First-principles data

1. dried amorphous SiO2, with strained, exposed Si and 1.4 free OH per nm², C atom (in C4H10O3P; bonded to 2 H and 2 C; C-C 1.52 Å) of reacted BuPO3H2 (split into C4H10O3P (on Si) and H (on O)), coverage 0.69 per nm²: r2SCAN on r2SCAN+rVV10 geometries (remark: one small patch, and a learned potential made the glass; the surface is metastable, as it has a lower form; other products may be lower) C Bader charge (ground state) 0.08 e, net Bader charge of the core-ionized carbon atom, core-hole charge included -1.09 e, Bader electrons gained by the adsorbate upon core-hole creation (overestimates the charge transfer) 0.05
2. HfI4 adsorbate on the clean (110) surface of molybdenum, 0.89 intact molecules per nm²: r2SCAN+rVV10 (remark: partly dissociated, with a bond stretched by over 18%) shortest adsorbate–surface Hf–Mo distance 2.73 Å, shortest adsorbate–surface I–Mo distance 2.81 Å, largest Δr(Hf–I) upon adsorption 0.502 Å
3. aqueous-phase conversion of [In(H2O)6]³⁺ to [In(C2H2O2S)(H2O)4]⁺ by uptake of C2H2O2S²⁻ and loss of 2 H2O, ligand, in any protonation state: thioglycolate: LC-ωPBE-D3(BJ)/SMD//B3LYP-D4 with no outer waters (remark: the same calculation in ωB97M-V/SMD missed its lab check; the method's mean absolute error on like measurements is 8.8 log units) log10 of the complex formation constant at 25 °C 37.9
4. N-adsorbed Ge(100) (θ = 12.5 N/nm², clean starting surface: p(2×2), buckled dimers), reaction NH3(g) → N(surface) + 3/2 H2(g), 1.28 nm² slab cell: HSE06//r2SCAN+rVV10 (remark: r2SCAN+rVV10 missed its lab check on metals; a rebuilt layer, which a real surface needn't reach) avg. reaction energy, zero to current coverage 1.36 eV
5. (O2)_i in amorphous In–Ga–Zn–O (In:Ga:Zn = 5:1:6), site adjoining a void, optimized at q = 0 to O2 of spin multiplicity 3, one O with a 2.27 Å bond to Zn, the other with no M–O bond, ε_F at the CBM, chemical potential from O2 gas: r2SCAN meta-GGA (remark: a learned potential made the glass; not checked against measurements, and a related check on crystals missed; without dispersion; one site in one model) energy required to form the defect in charge state 0 0.57 eV, energy required to form the defect in charge state -1 0.14 eV, energy required to form the defect in charge state -2 0.01 eV
6. the reaction Ta(CH3)3Cl2* → Ta(CH3)3Cl* + Cl* on N-terminated ε-TaN(10-11): rev-vdW-DF2 (remark: this method missed its lab check; it probably has a faster way to split) forward activation barrier from the adsorbed reactant 0.24 eV, TS energy vs. gas-phase reactant -3.22 eV
7. aqueous conversion of [Ru(C3H10N2)(H2O)4]³⁺ (octahedral, doublet, ligand bound by 2 amine N) to [Ru(C3H11N2)(OH)(H2O)4]³⁺ (octahedral, doublet, ligand bound by 1 amine N, protonated at amine N), balanced by liquid water; ligand, in any protonation state: 1,3-diaminopropane: ωB97M-V/SMD//B3LYP-D4 with no outer waters (remark: not checked against measurements) standard Gibbs energy difference (products − reactants) at 25 °C 33.1 kJ mol⁻¹
8. the aqueous conversion of [MoF(OH)3(H2O)2] (distorted octahedral, triplet) to [MoF(OH)3(H2O)] (trigonal bipyramidal, triplet), balanced by liquid water: ωB97M-V/SMD//B3LYP-D4 with no outer waters (remark: not checked against measurements) standard Gibbs energy difference (products − reactants) at 25 °C -5.3 kJ mol⁻¹
9. amorphous Ga2O3, O atom (bonded to 3 Ga; 2.79 Å from the defect) (the higher in shift of 2 such) at interstitial H (charge -1; as H on metal; nearest metals Ga at 1.5 Å, Ga at 2.3 Å, Ga at 3.0 Å, Ga at 3.4 Å and Ga at 3.5 Å): r2SCAN meta-GGA (remark: not checked against measurements; a learned potential made the glass; usually not the lowest form at this charge; includes a lasting rearrangement of the glass; without the cell's charged background, about 0.2 eV higher per unit of positive charge; with the core hole its sign may differ) initial-state O 1s binding energy relative to the average for oxygen in the defect-free film 0.29 eV, initial-state O 1s core-level binding energy shift relative to the same atom in the defect-free structure -0.07 eV
10. pristine Co(0001), MoO2Cl2 adsorbed on a full inhibitor layer of acetic acid (bound by AcOH → C2H3O2* + ½ H2; 6.8 per nm²), less one molecule per cell,, in-plane cell area 1.47 nm²: optB88-vdW//r2SCAN+rVV10 (remark: not checked against measurements; the inhibitors move aside, over an unknown barrier) adsorption energy of the intact molecule, negative when bound -1.38 eV
11. gas-phase dissociation GaMe(nPr)⁺ → Ga(nPr) + CH3⁺: ωB97M-V//ωB97X-D3(BJ) (remark: not checked against measurements) dissociation energy (T = 0 K) 5.45 eV
12. bilayer of α-In2Se3-type In2S3 (fourfold side down) on α-In2Se3-type In2S3 (fourfold side up) midway between AcBbA BcCaB and AcBbA CaAbC stacking, anions in capital letters, lowest plane first, gate-doped equally from both sides, carrier distribution at 300 K, atoms not allowed to move: rev-vdW-DF2 (remark: not checked against measurements) electronic free energy relative to AcBbA BcCaB stacking with 3×10¹³ holes per cm² 19.72 meV per unit cell, electronic free energy relative to AcBbA BcCaB stacking with 1×10¹³ holes per cm² 20.09 meV per unit cell, electronic free energy relative to AcBbA BcCaB stacking with 0.3×10¹³ holes per cm² 20.14 meV per unit cell, electronic free energy relative to AcBbA BcCaB stacking with no carriers 20.14 meV per unit cell, electronic free energy relative to AcBbA BcCaB stacking with 0.3×10¹³ electrons per cm² 20.17 meV per unit cell, electronic free energy relative to AcBbA BcCaB stacking with 1×10¹³ electrons per cm² 20.18 meV per unit cell
13. gas-phase dissociative electron attachment e⁻ + MoO(acac) → Mo(acac)⁻ + O, acac: acetylacetonato: r2SCAN-D4//ωB97X-D3(BJ) (remark: not checked against measurements; a ground state's spin is unsure) thermodynamic threshold energy at 0 K 6.35 eV
14. two-atom system of uncharged As and Os in free space, lowest-energy state found, μ > 0 for Os(δ+) polarity: scalar-relativistic r2SCAN permanent dipole moment (PDM) at R = 1.4 Å -0.68 D, permanent dipole moment (PDM) at R = 1.5 Å -0.31 D, permanent dipole moment (PDM) at R = 1.6 Å -0.06 D, permanent dipole moment (PDM) at R = 1.8 Å 0.20 D, permanent dipole moment (PDM) at R = 2 Å 0.35 D
15. [Sn(OH)2(H2O)4]²⁺(aq), octahedral, S = 0: B3LYP-D4/C-PCM with no outer waters highest harmonic vibrational frequency 3772 cm^-1
16. TiCl4 adsorbed on bare amorphous Al2O3, coverage 0.90 per nm², reacted: split into TiCl3 (on Al and O) and Cl (on Al), 1 Ti-Cl bond opened: rev-vdW-DF2//r2SCAN+rVV10 (remark: not checked against measurements; one small patch, and a learned potential made the glass; other products may be lower) adsorption energy of the reacted state relative to the gas-phase molecule (negative if exothermic) -2.70 eV